Calculated properties

InMe3 adsorbed on Ge(100)-(2×1), with one H on each dimer atom, coverage 0.78 per nm², intact by RPBE-D3//r²SCAN+rVV10 (remark: not checked against measurements; at best metastable, as a reacted form is lower in r2SCAN+rVV10) => adsorption energy E_ads (negative = exothermic) -0.45 eV
CoCp(CO)2 adsorbed on bare Co(0001), molecular adsorption, coverage 1.19 nm⁻² by r²SCAN+rVV10 (remark: this method missed its lab check) => adsorption energy E_ads (negative = exothermic) -2.78 eV
atomic S adsorbed on Si(100)-(2×1), with one H on each dimer atom, coverage of 0.85 nm⁻² by rev-vdW-DF2//r²SCAN+rVV10 (remark: not checked against measurements; a bond of the surface opens) => adsorption energy E_ads (negative = exothermic) -4.45 eV
H2O adsorbed on Ir(111) precovered with 13.6 F per nm², 1.03 nm² cell by rev-vdW-DF2 (remark: this method missed its lab check on clean surfaces) => E_ads (negative if bound) -1.99 eV, change in adsorbate binding energy from the clean surface (positive = weakened, negative = strengthened) -1.46 eV
AlCl3 adsorbed on AlN(10-10), with one NH2 on each top Al and one H on each top N, coverage 1.08 per nm², intact by r²SCAN+rVV10 (remark: not checked against measurements; counts from the monomer, though the vapour can be largely dimers) => adsorption energy E_ads (negative = exothermic) -2.47 eV
H₂ on O-precovered Mo(110) (8.0 O/nm²), in-plane cell area 1.12 nm² by optB88-vdW//rev-vdW-DF2 (remark: the same calculation in rev-vdW-DF2 missed its lab check on clean surfaces) => E_ads (negative if bound) -0.09 eV
HCl on the bare (101) surface of anatase TiO₂, molecular adsorption, coverage 0.86 nm⁻² by ωB97M-V//r²SCAN+rVV10 (remark: not checked against measurements) => adsorption energy E_ads (negative = exothermic) -0.53 eV
RuCp2 adsorbed on dried amorphous SiO2, with strained, exposed Si and 1.4 free OH per nm², molecular adsorption, coverage 0.69 nm⁻² by r²SCAN+rVV10 (remark: this method missed its lab check; one small patch, and a learned potential made the glass; the surface is metastable, as it has a lower form) => adsorption energy E_ads (negative = exothermic) -0.81 eV
C₂H₆ adsorbate on a hydroxylated Y₂O₃(111) surface (bixbyite structure) with a bridging OH coverage of 3.1 per nm², molecular adsorption, coverage 0.52 nm⁻² by r²SCAN+rVV10 (remark: not checked against measurements) => adsorption energy E_ads (negative = exothermic) -0.41 eV
H₂O/hydroxylated m-ZrO₂(1̄11), bridging OH density 4.5 nm⁻², molecular adsorption, coverage 0.75 nm⁻² by rev-vdW-DF2//r²SCAN+rVV10 (remark: not checked against measurements; a bond of the surface opens) => adsorption energy E_ads (negative = exothermic) -1.09 eV
CH₃OH adsorbed on the Mo/N-terminated (001) surface of β-Mo₂N by RPBE//rev-vdW-DF2 (remark: the same calculation in rev-vdW-DF2 missed its lab check) => E_ads (negative if bound) -0.33 eV, formation energy E_f with respect to gaseous CH₄, H₂O and H₂ 0.96 eV
EtOH adsorbed on bare Ru(0001), coverage 0.99 per nm², intact by vdW-DF2 (remark: the same calculation in r2SCAN+rVV10 missed its lab check) => adsorption energy E_ads (negative = exothermic) -0.63 eV
atomic Cl adsorbed on bare Cu(111), coverage 1.14 per nm² by r²SCAN+rVV10 (remark: this method missed its lab check) => adsorption energy E_ads (negative = exothermic) -3.59 eV, E(adsorbate/surface) − E(surface) − ½E(Cl₂) -2.28 eV
SbMe3 adsorbed on hydroxylated α-Al2O3(0001), with 15.3 bridging OH per nm², molecular adsorption, coverage 0.73 nm⁻² by RPBE-D3//r²SCAN+rVV10 (remark: not checked against measurements) => adsorption energy E_ads (negative = exothermic) -0.60 eV
atomic O adsorbed on bare amorphous InGaZnO4, coverage 0.86 per nm² by RPBE-D3//r²SCAN+rVV10 (remark: not checked against measurements; one small patch, and a learned potential made the glass; a bond of the surface opens) => adsorption energy E_ads (negative = exothermic) -2.51 eV, E(adsorbate/surface) − E(surface) − ½E(O₂) 0.38 eV
TiCl₄ on the bare InP(110) surface, molecular adsorption, coverage 0.68 nm⁻² by RPA@PBEsol//r²SCAN+rVV10 (remark: not checked against measurements) => adsorption energy E_ads (negative = exothermic) -1.14 eV
adsorbed methanol on the bare (111) surface of nickel, molecular adsorption, coverage 1.20 nm⁻² by rev-vdW-DF2 (remark: the same calculation in r2SCAN+rVV10 missed its lab check) => adsorption energy E_ads (negative = exothermic) -0.58 eV
C2H2 adsorbed on bare Rh(111), coverage 1.01 per nm², intact by rev-vdW-DF2 (remark: the same calculation in r2SCAN+rVV10 missed its lab check) => adsorption energy E_ads (negative = exothermic) -2.84 eV
H2 adsorbed on hydroxylated wurtzite ZnO(0001), with 5.6 bridging OH per nm², coverage 0.92 per nm², intact by r²SCAN+rVV10 (remark: not checked against measurements; the slab has an unscreened polarization field) => adsorption energy E_ads (negative = exothermic) -0.10 eV
O3 adsorbed on fluorinated rutile SnO2(110), with 4.7 terminal F and 4.7 bridging F per nm², coverage 0.78 per nm², intact by ωB97M-V//r²SCAN+rVV10 (remark: not checked against measurements; depends on the slab's thickness) => adsorption energy E_ads (negative = exothermic) -0.30 eV
SiH₃OC(CH₃)(CHC(CH₃)(O))(ad) on the (011) face of IrSi ending in a layer of Si (b axis shortest, c axis longest) by rev-vdW-DF2 (remark: this method missed its lab check; a lower, chelated state may have been missed) => E_ads (negative if bound) -1.82 eV, formation energy w.r.t. CH₄(g) + H₂O(g) + SiH₄(g) + H₂(g) 3.33 eV
WOCl4 adsorbed on β-Si3N4(0001) with 6.0 NH2 and 6.0 NH per nm², coverage 0.67 per nm², intact by RPBE-D3//r²SCAN+rVV10 (remark: not checked against measurements; the gap nearly closes, so it's sensitive to the cell and method) => adsorption energy E_ads (negative = exothermic) -1.25 eV
Al(CH₃)₂Cl* on Al-terminated θ-CuAl₂(001) by rev-vdW-DF2 (remark: this method missed its lab check) => E_ads (negative if bound) -1.33 eV, formation energy ΔEf with respect to solid aluminum and gaseous CH₄, HCl and H₂ -1.18 eV
Mo(CO)6 adsorbed on fluorinated monoclinic HfO2(001), with 7.6 bridging F per nm², coverage 0.95 per nm², intact by HSE06-D3//r²SCAN+rVV10 (remark: not checked against measurements; one of several forms of this termination; the surface is metastable, as it has a lower form) => adsorption energy E_ads (negative = exothermic) -1.01 eV